Crystal; Theory; Result
Si(001)/SiO2 interface model A with Ge migrating along the 118° Si3+–O–Si4+ linkage across site 1; r2SCAN (VASP, relaxed, force limit: 0.015, spin orbit: False); migration barrier 0.44 eV
Si migration along the Si⁰-Si³⁺-O path at the Si(001)/SiO2 interface (model A, entry 1, Si-Si bond length 2.39 Å, Si-O-Si bond angle 118°); HSE06 (VASP, on relaxed structures, arrangements: 3, hybrid on mesh: True); formation energy relative to the atom in crystalline Si 3.57 eV
oxygen on a monolayer of Tc on Os on Ir(111); the mean of r2SCAN and BEEF-vdW; "O adsorption energy at 1/4 ML -3.78 eV; O adsorption energy from 1/4 to 1/2 ML -3.48 eV; O adsorption energy from 1/2 to 1 ML -3.05 eV; change in work function at 1/4 ML 0.16 eV; upright O vibration at 1/4 ML 515 cm⁻¹; energy of swapping the top two layers under oxygen 0.30 eV/atom"
Σ13(510) GB in W containing an interstitial P impurity in cavity 3; HSE06 (VASP, on a learned potential's structure, coarse mesh); "segregation energy per defect -2.27 eV; boundary energy 1.33 J/m²"
Ru (21-30) grain boundary with O at interstitial site 1; HSE06 (our DFT code, on a learned potential's structure, coarse mesh); segregation energy per defect -2.26 eV
Cu Σ17(530) GB (form II); r²SCAN; "boundary energy 1.31 J/m²; excess volume 0.423 Å; specific resistance 0.208 fΩ m²"
Ga for Si in plane 2 (site 6, with 2 Ti and 4 Si as neighbours) at a contact of amorphous Ti0.50Si0.50 on Si, wide sample 3; r2SCAN (VASP, unrelaxed); "segregation energy from the bulk -0.91 eV; shift of the electron barrier 0.072 eV"
aluminum dopant replacing germanium at site 3 of atomic plane 3 (coordinated by 2 Ge and 2 Si) at the interface between Si0.5Ge0.5 and amorphous Ti0.50(Si,Ge)0.50, sample 10; r²SCAN; "volume added by the dopant -3.53 Å³; energy left once the dopant is taken out 0.00014 eV; volume change left once the dopant is taken out, in size 0.092 Å³"
oxygen on a monolayer of Pt on Ru(0001), after 30 L of O2 at 400 K; BEEF-vdW (VASP); "adsorption energy of the last O atoms -0.30 eV; mean O adsorption energy -0.25 eV"
a Σ11(113) grain boundary in Ir with H in hole 1; r2SCAN (VASP, on a learned potential's structure, cutoff ev: 450, mesh ang: 32); "segregation energy per defect -0.42 eV; boundary energy 0.0400 J/m²"
Σ9(114) grain boundary in Cu with O at interstitial site 1; PET-MAD (a learned potential); "segregation energy per defect -0.63 eV; boundary energy 0.31 J/m²; excess volume 0.480 Å"
Σ3(111) GB in pure Mo; LDA (SIESTA, unrelaxed, basis: single-ζ polarised, mesh ang: 28, reach ang: 9, transmission mesh ang: 130); specific resistance 0.743 fΩ m²
Pb hopping along Si⁰-Ge(for Si²⁺)-O at a rough Si(001)/SiO2 interface (entry 3: Si-Si 2.34 Å, Si-O-Si 128°) at +2.5% strain; HSE; energy change in the hop -1.62 eV
a-SiO2 model B O hop at site 50 (path O-Si⁴⁺-O, Si-O-Si 129°/134°); HSE06 (CP2K, on a learned potential's structure); migration barrier 1.38 eV
B-doped a-Ti0.50Si0.50/Si contact (sample 14, dopant on Si site 4 in plane 4, with 4 Si neighbors); HSE06 (VASP, unrelaxed, k points: 2); "segregation energy from the bulk -0.79 eV; shift of the electron barrier 0.668 eV"
O/Rh(111) after exposure to 10 L of O2 at 450 K; kinetic Monte Carlo on BEEF-vdW (VASP); oxygen coverage 0.42 ML